Computed values

According to r²SCAN-D4//ωB97X-D3(BJ), gaseous Sn(O)H (name: hydridooxotin) (remark: not checked against measurements) has a vertical ionisation energy (VIE) of 9.55 eV, an IE_ad (rearranged cation structure) of 5.02 eV, a VEA of 2.08 eV, an adiabatic electron affinity EA_ad of 2.19 eV and a vertical detachment energy of the anion of 2.19 eV.
According to PBE0-D3(BJ)//ωB97X-D3(BJ), gaseous TaH2Cl3 (name: trichlorodihydridotantalum) (remark: not checked against measurements) has a vertical ionisation energy (VIE) of 10.45 eV, an IE_ad (rearranged cation structure) of 8.42 eV, a VEA of 1.49 eV, an adiabatic electron affinity EA_ad of 1.77 eV and a vertical detachment energy of the anion of 2.11 eV.
At the PBE0-D3(BJ)//ωB97X-D3(BJ) level, gaseous Mo(iPrCp)2 (name: bis(isopropylcyclopentadienyl)molybdenum) shows a vertical ionisation energy (VIE) of 5.65 eV and an IP_ad of 5.55 eV.
According to B2GP-PLYP-D3(BJ)//ωB97X-D3(BJ), gaseous Ag(Me-amd) (name: (N,N'-dimethylacetamidinato)silver) (remark: not checked against measurements) has a vertical ionisation energy (VIE) of 6.91 eV, an IP_ad of 6.73 eV, a VEA of 0.53 eV, an AEA with rearrangement upon electron attachment of 0.93 eV and a VDE (rearranged anion) of 1.58 eV.
According to r²SCAN-D4//ωB97X-D3(BJ), gaseous Zn(NHtBu)2 (name: bis(tert-butylamido)zinc) (remark: not checked against measurements) has a vertical ionisation energy (VIE) of 7.26 eV and an IP_ad of 7.01 eV.
At the r²SCAN-D4//ωB97X-D3(BJ) level, gaseous HfCp2Br (name: bromobis(cyclopentadienyl)hafnium) (remark: not checked against measurements) shows a vertical ionisation energy (VIE) of 6.04 eV, an IP_ad of 6.00 eV, a VEA of 0.25 eV, an adiabatic electron affinity EA_ad of 0.51 eV and a vertical detachment energy of the anion of 0.60 eV.
According to CCSD(T)//ωB97X-D3(BJ), gaseous WO (name: tungsten monoxide) (remark: not checked against measurements; a ground state's spin is unsure) has a vertical ionisation energy (VIE) of 7.95 eV and an IP_ad of 7.96 eV.
At the B2GP-PLYP-D3(BJ)//ωB97X-D3(BJ) level, gaseous AsH2(NCO) (name: (isocyanato)arsine) (remark: not checked against measurements) shows a vertical ionisation energy (VIE) of 10.04 eV, an IP_ad of 9.56 eV, an adiabatic electron affinity EA_ad of 0.67 eV and a vertical detachment energy of the anion of 2.58 eV.
At the B2GP-PLYP-D3(BJ)//ωB97X-D3(BJ) level, gaseous Rh(NH2) (name: amidorhodium) (remark: not checked against measurements) shows a vertical ionisation energy (VIE) of 7.48 eV, an IP_ad of 7.50 eV, a VEA of 0.57 eV and an adiabatic electron affinity EA_ad of 0.69 eV.
According to PBE0-D3(BJ)//ωB97X-D3(BJ), gaseous Hf(iPr)(OMe)3 (name: isopropyltrimethoxohafnium) (remark: not checked against measurements) has a vertical ionisation energy (VIE) of 7.96 eV and an IP_ad of 7.15 eV.
At the r²SCAN-D4//ωB97X-D3(BJ) level, gaseous WOS (name: oxosulfidotungsten) (remark: not checked against measurements; a ground state's spin is unsure) shows a vertical ionisation energy (VIE) of 8.37 eV, an IP_ad of 8.32 eV, a VEA of 2.15 eV and an adiabatic electron affinity EA_ad of 2.19 eV.
According to r²SCAN-D4//ωB97X-D3(BJ), gaseous Zr(SMe)4 (name: tetrakis(methanethiolato)zirconium) (remark: not checked against measurements) has a vertical ionisation energy (VIE) of 8.12 eV, an IP_ad of 7.85 eV, a VEA of 0.68 eV, an adiabatic electron affinity EA_ad of 1.23 eV and a vertical detachment energy of the anion of 1.43 eV.